1. NbMoS4 (Cm), tantalum substituting for niobium, Ta doping level: 16.7%: GFN1-xTB (tight binding) electronic DOS in a window of about ±0.4 eV centered on the Fermi energy 0.547 states/eV per atom